Simulation summary

At the r2SCAN level, ErPt2Si2 [P4/nmm] shows a minimum platinum–silicon bond distance d_min of 2.36 angstrom and a minimum erbium–silicon bond distance d_min of 3.14 angstrom.
At the r²SCAN+rVV10 level, monoclinic C₁₀H₈I₂N₂Pd [C2/c, monoclinic] shows an electron DOS mass m_de of 5.5 mₑ, a conduction-band effective DOS at 300 K of 3.2e+20 cm⁻³, a ΔE to next CB of 0.02 eV, an effective mass of holes of 4.1 mₑ, a hole DOS mass m_dh of 6.8 mₑ and a valence-band effective DOS at 300 K of 4.5e+20 cm⁻³.
At the r2SCAN level, monoclinic Au2 Ca1 O16 S4 [C2/m, monoclinic] shows a C44 of 16.9 GPa, a C55 of 12.2 GPa, a C66 of 11.2 GPa, a C15 of 8.0 GPa, a C25 of 5.2 GPa and a C35 of 7.3 GPa.
At the HSE06 level, CsMgPdCl6 [C2] shows a calculated band gap of 1.84 eV.
According to r2SCAN, tetragonal In4 Li1 Zr3 [P4/mmm, tetragonal] has an EFG tensor eigenvalue V_zz for Li of 0.02 ×10²¹ V/m².
According to r2SCAN, monoclinic Ca5 Pt4 [C2/m, monoclinic] has a G of 22.7 GPa, a modulus of elasticity in tension of 60.6 GPa, a Poisson ratio of 0.34, a ρ_calc of 7.58 g/cc, an incompressibility K of 61.4 GPa and a universal anisotropy index A^U of 0.78.
According to r2SCAN, hexagonal Al3 Pd1 Si2 Y3 [P-62m, hexagonal] has a G of 65.8 GPa, a modulus of elasticity in tension of 162 GPa, a Poisson ratio of 0.23, a ρ_calc of 4.86 g/cc, an incompressibility K of 99.1 GPa and a universal anisotropy index A^U of 0.54.
At the r²SCAN + SOC level, rhombohedral Br8 Rb6 Sr1 [R-3, rhombohedral] shows a valence-band spin splitting of 0.00 meV, a coefficient α of the SOC-induced valence-band spin splitting of 0.00 eV Å, a CB spin splitting of 0.00 meV and a linear spin-splitting coefficient of the conduction band of 0.00 eV Å.
According to HSE06, Rb2Mn(SO4)2·6H2O [P21/c] has a maximum absolute local magnetic moment on Mn (atomic-sphere integration) of 4.28 μ_B.
According to r²SCAN+rVV10, orthorhombic FrZnCmS₃ [Cmcm, orthorhombic] has a number of electrons in occupied 3d states per Zn atom of 10, a Zn 3d-band center vs. VBM (occupied states) of -6.14 eV, a number of electrons in occupied 6d states per curium atom of 2.0, a number of electrons in occupied 5f states per curium atom of 7.2, an occupied Cm 5f band center relative to the VBM of -1.92 eV and a number of electrons in occupied 3p states per S atom of 4.9.
According to r2SCAN, monoclinic Sb1 Sc8 Te3 [Pm, monoclinic] has a Sc 3d partial density of states at the Fermi level per eV per Sc atom of 0.90, a Sb 5s partial density of states at the Fermi level per eV per Sb atom of 0.004, a Sb 5p partial density of states at the Fermi level per eV per Sb atom of 0.040, a Te 5s partial density of states at the Fermi level per eV per Te atom of 0.005 and a Te 5p partial density of states at the Fermi level per eV per Te atom of 0.038.
According to r2SCAN, hexagonal Ca1 Cu2 Ni3 [P6/mmm, hexagonal] (remark: metallic, and in good metals electrons carry most of the heat) has a bulk/shear modulus ratio of 2.00, a longitudinal elastic wave velocity (v_l) of 5.52 km/s, a transverse elastic wave velocity v_t of 3.02 km/s, an average sound velocity of 3.37 km/s, a Debye temperature of 418 K and a minimum lattice thermal conductivity of 1.1 W m⁻¹ K⁻¹.
At the r2SCAN level, orthorhombic Mn1 Nb1 Ni1 [Imma, orthorhombic] shows a ħω_p of 2.29 eV, a root mean square (RMS) electron velocity on the Fermi surface of 1.50 ×10⁵ m/s, a product of electrical resistivity ρ and carrier mean free path λ of 15.8 ×10⁻¹⁶ Ω m², an ω_p,min of 2.10 eV, a maximum plasma frequency of 2.48 eV and a ρλ product along the best axis of 13.4 ×10⁻¹⁶ Ω m².
At the r²SCAN+rVV10 level, C12H8B2I2 [C2/m] shows an I NQCC (absolute value) of 949 MHz and a highest ν_NQR(I) of 272 MHz.
At the r2SCAN level, rhombohedral Ga1 Sc2 Zn16 [R3m, rhombohedral] shows a volume-normalized absorption cross section of a small nanosphere in water (400–700 nm) of 8.3 μm²/μm³ and a volume-normalized absorption cross section of a small nanosphere in water (700–1350 nm) of 4.0 μm²/μm³.
At the r2SCAN level, Ca6Ag5Sn [Immm] shows a mean Bader charge on calcium atoms of 1.34 e, a mean Bader charge on silver atoms of -1.26 e and a mean Bader charge on tin atoms of -1.75 e.
At the r²SCAN+rVV10 level, trigonal tribarium diantimonide (Ba₃Sb₂) [P-3m1, trigonal] shows a K_0 of 29 GPa.
According to r²SCAN+rVV10, orthorhombic Br5 Fr4 Rb1 [Immm, orthorhombic] has an average volume per atom of 48.0 Å³ per atom.
At the r2SCAN level, HfCrAs2 [P-3m1] shows a K_0 of 106 GPa.
According to r²SCAN+rVV10, rhombohedral Ag1 Co1 Te2 [R-3m, rhombohedral] has an average volume per atom of 24.4 Å³ per atom.
According to r²SCAN shifted to the HSE06 gap, monoclinic Bi1 Ga1 Ge1 O5 [C2/c, monoclinic] has a principal refractive index at 589 nm (11° from a) of 2.12, a n (E ∥ b, λ = 589 nm) of 2.17 and a refractive index at 589 nm at 33° to the c axis of 2.18.
According to r²SCAN shifted to the HSE06 gap, rhombohedral In1 Mg2 O6 Sb1 [R3, rhombohedral] has a refractive index perpendicular to the c axis at 589 nm of 1.91 and a refractive index along the c axis at 589 nm of 1.89.
According to r2SCAN, tetragonal In4 Y3 Zr1 [P4/mmm, tetragonal] has a number of electrons in occupied 5p states per In atom of 2.2 and an occupied In 5p band centre relative to E_F of -2.42 eV.
At the r2SCAN level, Ce2N2Se [P63/mmc] shows a convex hull distance ΔE_hull of 10 meV per atom, a cohesive energy of 5.90 eV/atom and a ρ_calc of 6.85 g/cc.